When AgCuAl2O4 (P-6m2) (at 300 K) is calculated with r2SCAN, the 100 × F_cubic/F_harmonic at classical thermal displacements is 14, the four-phonon share of heat-carrying phonon scattering in per cent is 8 and the tunnelling contribution as a percentage of thermal conductivity is 1.